Compound & Space group & System & Functional & Density of states within about 0.4 eV of the Fermi level [states/eV per atom] \\
\hline
SrMg2Au & Cmcm & - & DFT-r2SCAN & 0.511 \\
tantalum digermanide & P3212 & substitutional Li on the Ge site, on 1 of 18 sublattice sites & DFT-PBEsol & 0.301 \\